Simulation summary

Within r2SCAN, Ru on Si's site at the perfect 60° dislocation in Si (Fd-3m) (Burgers vector 1/2⟨110⟩, line along ⟨110⟩, glide plane (111), core structure: glide set, with a 5/7 ring and its core atoms paired along the line, one defect per 15.4 Å of line) is found to have a nearest-neighbor distance of Ru at the dislocation core, charge state 0 of 2.27 Å, a Löwdin charge on Ru at the dislocation core in charge state 0 of 0.12 e, a distance of the lowest-energy site from the dislocation core centre, charge state 0 of 4.0 Å and a Voronoi excess volume, before segregation, of its most favourable core site at charge 0 of -5.9 %. an additional ruthenium atom in the amorphous TiSi2O6 matrix (charge +3, mean over cells' lowest sites) was studied in r2SCAN (remark: this method missed its lab check; a learned potential made the glass), where its minimum interatomic distance to Ru equals 1.92 Å. Ru_Nb at the 1/2⟨111⟩ screw dislocation in Nb (Im-3m, #229) (Burgers vector 1/2⟨111⟩, line along ⟨111⟩, one defect per 8.5 Å of line) was studied in PBEsol, where its distance between Ru and its closest neighboring atom at the core equals 2.70 Å, its Löwdin charge on Ru at the dislocation core equals 0.15 e, its lowest-energy site to core center distance equals 8.9 Å and its Voronoi excess volume of its most favourable core site before segregation equals -0.6 %. Within PBEsol, Ag-site Ru impurity at the edge dislocation (b = 1/2⟨110⟩) in Ag (Fm-3m, #225) (Burgers vector 1/2⟨110⟩, line along ⟨112⟩, glide plane (111), one defect per 9.9 Å of line) is found to have a distance between Ru and its closest neighboring atom at the core of 2.76 Å, a Löwdin charge on Ru at the dislocation core of -0.38 e, a lowest-energy site to core center distance of 6.4 Å and a Voronoi excess volume of its most favourable core site before segregation of -2.1 %.